First-principles data

Task: estimate the DFT-r2SCAN result for cubic Al1 Co1 (Pm-3m, No. 221) (under uniaxial strain perpendicular to (110), in-plane lattice parameters fixed) (remark: run without spin, though a magnetic state lies lower at the highest stress).
Answer: separation of the cobalt–aluminum neighbours most extended by the load at 0% applied tensile strain 2.442 Å, separation of the cobalt–aluminum neighbours most extended by the load at 1.2% applied tensile strain 2.462 Å, separation of the cobalt–aluminum neighbours most extended by the load at 3% applied tensile strain 2.491 Å, separation of the cobalt–aluminum neighbours most extended by the load at 6% applied tensile strain 2.541 Å, separation of the cobalt–aluminum neighbours most extended by the load at 9% applied tensile strain 2.591 Å and separation of the cobalt–aluminum neighbours most extended by the load at 12% applied tensile strain 2.641 Å